Simulation summary

Crystal	Space group	Method	Result
Mo2W4V	P-1	r2SCAN meta-GGA	resistivity–mean free path product along the worst axis 10.3 ×10⁻¹⁶ Ω m²
Cs3WCl2F6	C2/m	r²SCAN+U shifted to the HSE06 gap	theoretical onset–gap separation (E_onset − E_gap) 2.96 eV; direct-transition absorption onset at α = 10 × 10⁴ cm⁻¹ 6.36 eV; direct optical absorption coefficient α at λ = 589 nm 0.00 per μm; photovoltaic efficiency limit of a 0.5 μm film from direct optical transitions 0.6 %
Eu4As2O	I4/mmm	r²SCAN+rVV10	electronic density of states at the Fermi level N(EF) 0.088 per eV per atom
TaMnGaC	P-3m1	r2SCAN meta-GGA	Fermi-level DOS including spin-orbit effects 0.38 per eV per atom